BaPbSn2O6 [P4/mmm], +0.5% uniaxial strain along [001]; SevenNet-0 (machine-learned potential); cell volume per atom 14.4 Å3/atom